DFT results

Compound & Space group & Case & Theory & Remark & Result \\
\hline
GaVO4 (gallium orthovanadate) & I-4 & (100) slab, on: cation, u: V 4 & r²SCAN+U with 4 eV on V & - & energy of adsorption of NH3 at a metal or metalloid ion site -1.84 eV \\
CaMg14CoO16 & Pmmm & (001) slab & r²SCAN+U & - & energy of adsorption of NH3 at a metal or metalloid ion site -0.58 eV \\
Li2ZnPtTi2O8 & P212121 & (010) slab, on: cation & r²SCAN & - & energy of adsorption of NH3 at a metal or metalloid ion site -1.88 eV \\
CaNiSi2O6 & C2/c & (110) surface, on: cation & r²SCAN & with the NH3 split & energy of adsorption of NH3 at a metal or metalloid ion site -1.30 eV \\
ilmenite nickel titanium trioxide & - & (01-12) slab, on: cation & r²SCAN+U & - & energy of adsorption of NH3 at a metal or metalloid ion site -1.37 eV \\
CrIrWO6 & P42nm & (110) surface, on: cation & r²SCAN+U & - & energy of adsorption of NH3 at a metal or metalloid ion site -2.33 eV \\
PtTi11O24 & Cm & (001) slab, on: cation & r²SCAN & - & energy of adsorption of NH3 at a metal or metalloid ion site -2.20 eV \\
CoGa3(BO3)4 & R32 & (10-11) slab & r²SCAN & - & energy of adsorption of NH3 at a metal or metalloid ion site -2.12 eV \\
PdTi11O24 & Pmmm & (100) slab, on: cation & r²SCAN+U & - & energy of adsorption of NH3 at a metal or metalloid ion site -1.25 eV \\
Ce7Y2Pt2Pa2O24 & Immm & (123) slab & r²SCAN & - & energy of adsorption of NH3 at a metal or metalloid ion site -2.40 eV \\
Sr6PtTi5O18 & P-3 & (10-10) surface, on: cation & r²SCAN & with the NH3 split & energy of adsorption of NH3 at a metal or metalloid ion site -0.98 eV; H2O adsorption energy minus NH3 adsorption energy on a metal/metalloid cation -0.02 eV \\
TiO2 (titanium(IV) oxide) & C2/m & (201) slab, on: cation & r²SCAN & - & energy of adsorption of NH3 at a metal or metalloid ion site -1.03 eV \\
CaTcSiO5 & C2/c & (100) slab, on: cation & r²SCAN & - & energy of adsorption of NH3 at a metal or metalloid ion site -1.64 eV \\
LaWO4I & Pc & (100) slab, on: cation & r²SCAN+U & - & energy of adsorption of NH3 at a metal or metalloid ion site -1.07 eV \\
corundum-type gallium sesquioxide & - & (0001) slab, on: cation & r²SCAN & - & energy of adsorption of NH3 at a metal or metalloid ion site -1.39 eV \\
ZrTi5O12 & Cm & (001) slab, on: cation & r²SCAN & - & energy of adsorption of NH3 at a metal or metalloid ion site -1.15 eV \\
MoTeO6 & P21 & (10-2) surface & r²SCAN+U & - & energy of adsorption of NH3 at a metal or metalloid ion site -1.36 eV \\
Mn2GeO6 & Pmma & (001) surface & r²SCAN & - & energy of adsorption of NH3 at a metal or metalloid ion site -1.76 eV \\
Ce4PdO9 & Fmmm & (133) surface & r²SCAN & - & energy of adsorption of NH3 at a metal or metalloid ion site -1.93 eV \\
ordered BaZr0.75Ti0.25O3 & P4/mmm & (001) slab & r²SCAN & - & energy of adsorption of NH3 at a metal or metalloid ion site -0.84 eV \\
Ce8Pt2ZrO20 & P1 & (310) slab, on: cation & r²SCAN+U & - & energy of adsorption of NH3 at a metal or metalloid ion site -2.30 eV \\
NiPtO3 & R3c & (11-20) surface, on: cation & r²SCAN+U & - & energy of adsorption of NH3 at a metal or metalloid ion site -2.48 eV \\
triclinic perovskite bismuth nickel oxide & - & (112) slab & r²SCAN+U & - & energy of adsorption of NH3 at a metal or metalloid ion site -1.35 eV \\
Rb3NdSb2O6 & P-3m1 & (0001) slab & r²SCAN & - & energy of adsorption of NH3 at a metal or metalloid ion site -0.40 eV \\
ZnPtV2O8 & Pnnm & (121) slab, on: cation & r²SCAN+U & - & energy of adsorption of NH3 at a metal or metalloid ion site -2.86 eV \\